CaLaP$_{2}$Pt$_{2}$ (space group P$\bar{6}$m2, No. 187), spin-orbit: if heavy by Ziman's formula (on r²SCAN's electron-phonon coupling, with PBEsol's spin-orbit correction) => temperature coefficient of the phonon-limited resistivity at room temperature (r2SCAN, with any spin-orbit correction) 0.369 % per K
HgMg$_{6}$MnO$_{8}$ (space group P4/mmm, No. 123) by Boltzmann equation in r²SCAN+U => average frequency-normalised phonon broadening at room temperature from r2SCAN+U Boltzmann transport calculations 5.40 %
SiTe2 (space group I-42d) by G₀W₀@r²SCAN (with r²SCAN's spin-orbit coupling added) => computed minimum direct band gap (G0W0+SOC) 1.79 eV, computed difference between the direct and fundamental band gaps (G0W0+SOC) 0.40 eV
InLa$_{2}$Pd$_{2}$ (space group P4/mbm, No. 127) by isotropic Eliashberg theory in r²SCAN => superconducting critical temperature T$_{c}$ (isotropic Migdal–Eliashberg, r2SCAN) 1.4 K
delta1-MoN by r²SCAN, from the Fermi surface => average plasma frequency 7.82 eV
Bi$_{2}$S$_{4}$Sn (space group R$\bar{3}$m, No. 166) by rev-vdW-DF2 => volume 25.7 Å³/atom
ErInRh (space group P$\bar{6}$2m, No. 189) by r2SCAN => heat of formation -0.86 eV/atom
As$_{2}$HgSn (space group I$\bar{4}$2d, No. 122) by r2SCAN => volume 28.5 Å³/atom
La3YO6 (space group Ia-3), (111) surface by r2SCAN => ionization potential (IP) 4.92 eV
Al$_{6}$O$_{11}$Sr$_{2}$ (space group Pnnm, No. 58) by r²SCAN+rVV10 => B$_{0}$ 127 GPa
Nd2BiO2 (space group I4/mmm), wavelength: 633, thickness: 10 by PBEsol => lowest plasma energy ħω_p over all polarisations 0.23 eV, second-highest principal plasma energy divided by the highest 1, optical transmission window width above the lowest-energy plasmon 0.30 eV, optical reflectance for 633 nm light 24 %, plasmonic FOM (−Re ε/Im ε) at 633 nm 0.00, L* 48
Ta5Se2 (space group I4/mmm), (001) surface by r²SCAN+rVV10 => E$_{surf}$ 0.27 J m⁻²
Y4SnTe3 (space group Cmmm) by r2SCAN => hyperbolic bandwidth 0.00 eV, chroma √(a*² + b*²) 5, L* 64, a* (redness/greenness) -2, b* (yellowness/blueness) 4, lowest plasma energy ħω_p over all polarisations 4.06 eV
InLa$_{2}$O$_{2}$ (001) (space group I4/mmm, No. 139) by r2SCAN => E$_{surf}$ 0.83 J m⁻²
BiCaK (space group P4/nmm, No. 129) by HSE06 => volume 41.2 Å³/atom
AlGa$_{3}$P$_{4}$ (space group P$\bar{4}$3m, No. 215), temperature: 300 by HSE06 => lattice thermal conductivity (LTC) along the highest-LTC direction, HSE06-BTE, 300 K 62.93 W/m·K, isotopically pure mean κ$_{L}$ at room temperature (HSE06, BTE) 65.19 W/m·K, four-phonon scattering fraction for heat-carrying phonons at room temperature (BTE, HSE06) 8.8 %, phonon mean free path at 50% cumulative lattice thermal conductivity at room temperature (BTE, HSE06) 883.4 nm, HSE06 lattice thermal conductivity in the a direction at room temperature from the phonon BTE 62.93 W/m·K, BTE-calculated LTC along the b axis at room temperature using HSE06 62.93 W/m·K
BaGd$_{2}$Se$_{4}$ (space group Pnma, No. 62) by Meep, on r²SCAN with the gap of HSE06 => wire grid polarizer contrast ratio at 365 nm 8.4 dB, transmission of the wire grid at 365 nm 83 %
In$_{6}$LiZr (space group P4/mmm, No. 123) by Meep, on r²SCAN => wire grid polarizer contrast ratio at 193 nm 5.0 dB, transmission of the wire grid at 193 nm 27 %
FeMn$_{3}$ (space group Pmmm, No. 47) by r²SCAN+rVV10 => density ρ 7.04 g/cm^3, energy above the convex hull of competing phases 36 meV atom⁻¹, cohesive energy 3.79 eV/atom, total DOS at the Fermi energy 0.61 per eV per atom
CuAlGeS4 (space group I-4) by r²SCAN+rVV10 => heat of formation -0.73 eV/atom
CdCuPd$_{2}$ (space group P4/mmm, No. 123) by PBEsol => density ρ 10.99 g/cm^3, energy above the convex hull of competing phases 0 meV atom⁻¹, total DOS at the Fermi energy 0.24 per eV per atom
CuV(PO4)2 (space group P21/m) by r²SCAN+U => computed energy gap 1.42 eV
Na5Nd4Ge4O16F (space group I-4) by DD-r²SCANH (remark: 4f levels left out) => computed energy gap 7.39 eV
B$_{2}$MgO$_{6}$Zr (space group R$\bar{3}$, No. 148) by r2SCAN (remark: with a line 79% as strong at 1240 cm⁻¹) => position of the strongest Raman peak above 50 cm⁻¹ 483 cm-1